compound	system	theory	remark	sphere-integrated spin magnetization of the escaping fragment at 178.3 fs [μB]	sphere-integrated spin magnetization of the escaping fragment at 232.09 fs [μB]	sphere-integrated spin magnetization of the escaping fragment at 352.27 fs [μB]	sphere-integrated spin magnetization of the escaping fragment at 460.23 fs [μB]	sphere-integrated spin magnetization of the escaping fragment at 549.28 fs [μB]
amorphous HfO2 with 6.7 OH per nm², then modified (OH replaced by Cl: 3.3 per nm²)	recoil ejection of HfCl from the surface, kick along the outward normal to the group HfCl as a whole with ligands that it shared with its neighbours, which has 5 Hf-O, 1 Hf-Cl and 1 Cl-Hf bonds to the surface and whose Hf lies 3.39 Å below the highest atom, 1.19 nm² cell at 0 K, one trajectory after a recoil of 14.33 eV, the departing fragment being the kicked atoms with any ligands that hung on them, less any that have broken away	r²SCAN molecular dynamics	may be off, as the trajectory didn't conserve energy well; a learned potential made the glass	0.00	0.00	0.00	0.00	0.00